Computed values

DFT-PBEsol predicts that Ag1 Pt2 Te3(0001) surface [P3̄m1] (10.3 Å thick film) has a surface formation energy of 0.23 J/m^2.